{"formula": "tetragonal Ra2IrO5", "sg": "P4/mmm", "xc": "r²SCAN", "formation energy [eV/atom]": -1.92}
{"formula": "UMnC2", "sg": "Pnma", "xc": "r²SCAN", "formation energy [eV/atom]": -0.17}
{"formula": "trigonal Ba2ScTaS6", "sg": "P-3m1", "xc": "r2SCAN+rVV10", "formation energy [eV/atom]": -1.97}
{"formula": "Fe6Rh2N", "sg": "Cmmm", "xc": "r²SCAN", "formation energy [eV/atom]": 0.01}
{"formula": "orthorhombic CsNiO2", "sg": "Cmcm", "xc": "r2SCAN+rVV10", "formation energy [eV/atom]": -1.34}
{"formula": "rhombohedral V5W5Ge2C8", "sg": "R3m", "xc": "r²SCAN", "formation energy [eV/atom]": -0.34}
{"formula": "LaAg3(PO4)3", "sg": "Fm-3c", "xc": "r²SCAN", "formation energy [eV/atom]": -1.94}
{"formula": "Ac2O2Se", "sg": "Pnma", "xc": "GGA-PBE", "formation energy [eV/atom]": -2.98}
{"formula": "triclinic KCrO2(AsO4)", "sg": "P-1", "case": "ISPIN = 1", "xc": "r2SCAN+U", "formation energy [eV/atom]": -1.61}
{"formula": "hcp Y", "sg": "P6_3/mmc", "case": "ISPIN = 1", "xc": "r²SCAN", "formation energy [eV/atom]": 0.04}
{"formula": "monoclinic MnAs2O7", "sg": "C2", "xc": "r2SCAN+U", "formation energy [eV/atom]": -1.46}
{"formula": "Sc3TaOs2Cu", "sg": "I4mm", "xc": "r²SCAN", "formation energy [eV/atom]": -0.41}